Computed values

Within harmonic transition-state theory on rev-vdW-DF2, the reaction Ru(hfac)2(CO)2* → Ru(hfac)(CO)2* + hfac* on Ru(0001) precovered with 0.6 hfac per nm² (1.59 nm² cell, hfac: hexafluoroacetylacetonate) (remark: this method missed its lab check on clean surfaces' barriers; an adsorbed state may be short-lived; DFT didn't follow the whole path; may be too fast, as any rise to the separated fragments isn't counted) is found to have a log10 of the forward rate constant in s⁻¹ (200 °C) of 3.4, a log10 of the forward rate constant in s⁻¹ (300 °C) of 5.3 and a log10 of the forward rate constant in s⁻¹ (400 °C) of 6.6.
CpRh(COD)* -> CpRh(cyclo[CCH<sub>2</sub>CH<sub>2</sub>CHCHCH<sub>2</sub>CH<sub>2</sub>CH])* + H* on rhodium(100) (cod: 1,5-cyclooctadiene) was studied in harmonic transition-state theory on rev-vdW-DF2 (remark: this method missed its lab check on barriers; only an estimate, as no saddle converged), where its log10 of the forward rate constant in s⁻¹ (200 °C) equals 7.7, its log10 of the forward rate constant in s⁻¹ (300 °C) equals 8.4, its log10 of the forward rate constant in s⁻¹ (400 °C) equals 9.0 and its log10 of the reaction probability per collision from the gas (300 °C) equals 0.0.
the reaction CH2CHCCCHCHC* → CHCHCCCHCHC* + H* on Ir(100) was studied in harmonic transition-state theory on optB88-vdW//rev-vdW-DF2 (remark: the same calculation in rev-vdW-DF2 missed its lab check on barriers), where its log10 of the forward rate constant in s⁻¹ (200 °C) equals 9.9, its log10 of the forward rate constant in s⁻¹ (300 °C) equals 10.5, its log10 of the forward rate constant in s⁻¹ (400 °C) equals 10.9 and its log10 of the backward rate constant in s⁻¹ (300 °C, per site at unit coverages) equals 7.4.